Simulation summary

| Compound | Case | Method | Remark | Result |
|---|---|---|---|---|
| the gas-phase ligand exchange Rh(acac)3 + AlH3 → RhH(acac)2 + AlH2(acac) | acac: acetylacetonate | PBE0-D3(BJ)//ωB97X-D3(BJ) | not checked against measurements | activation enthalpy at 298 K (from separated reactants, singlet path) 33.6 kJ/mol |
| the gas-phase silylation ScBr3 + Si2H6 → Sc(SiH3)Br2 + SiH3Br | - | r2SCAN-D4//ωB97X-D3(BJ) | not checked against measurements; the saddle lies below the separated products | activation enthalpy at 298 K (from separated reactants, singlet path) 88.0 kJ/mol |
| metathesis reaction WOCl4 + Al(C2H5)3 → WO(C2H5)Cl3 + Al(C2H5)2Cl in the gas phase | - | r2SCAN-D4//ωB97X-D3(BJ) | not checked against measurements | activation enthalpy at 298 K (from separated reactants, singlet path) -16.5 kJ/mol |
| gas-phase reaction In(OiPr)3 + NH3 → In(NH2)(OiPr)2 + iPrOH | - | r2SCAN-D4//PBE0-D3(BJ) | not checked against measurements; the saddle lies below the separated products; the reactants first form a complex; the barrier from the reactants' complex may be much higher | activation enthalpy at 298 K (one step, from separated reactants) -42.2 kJ/mol |
| gas-phase reaction GaH2(iBu) → GaH + isobutane | - | ωB97M-V//PBE0-D3(BJ) | not checked against measurements | activation enthalpy at 298 K (one step) 269.0 kJ/mol; Gibbs energy of activation at 298 K and 1 bar (one step) 267 kJ/mol; Gibbs energy of activation at 500 K and 1 bar (one step) 267 kJ/mol; Gibbs energy of activation at 700 K and 1 bar (one step) 266 kJ/mol |
| addition RuO4(g) + H2(g) → RuO2(OH)2(g) | - | ωB97M-V//ωB97X-D3(BJ) | not checked against measurements | activation enthalpy at 298 K (from separated reactants, singlet path) 53.8 kJ/mol |
| gas-phase reaction Zn(OtBu)2 + NH3 → Zn(NH2)(OtBu) + tBuOH | - | PBE0-D3(BJ) | not checked against measurements; the saddle lies below the separated products; the reactants first form a complex; the barrier from the reactants' complex may be much higher | activation enthalpy at 298 K (one step, from separated reactants) -11.6 kJ/mol; activation entropy at 298 K and 1 bar (one step, from separated reactants) -159 J/(mol K) |
| metathesis reaction SiHCl3 + Al(C2H5)3 → SiCl3CH2CH3 + AlH(C2H5)2 in the gas phase | - | PBE0-D3(BJ)//ωB97X-D3(BJ) | not checked against measurements | activation enthalpy at 298 K (from separated reactants, singlet path) 54.7 kJ/mol |